First-principles data

We ran r2SCAN on r2SCAN+rVV10 geometries on a surface Ge atom (bonded to 3 Ge, and to N of the adsorbate; 0.5 Å below the adsorbate-free surface's top heavy atom; one of 2 alike) beside the adsorbed product of the step Hf(NMe2)3* → Hf(NMe2)2* + NMe2* (earlier: Hf(NMe2)4 dissociates at its bond to NMe2) on pristine p(2×2)-reconstructed Ge(100) with buckled dimers (coverage 0.78 per nm²) (remark: the product may have lower forms) and found that its ground-state QTAIM charge of Ge is 0.52 e and its Bader charge on core-ionised Ge, counting the hole's positive charge is 0.27 e.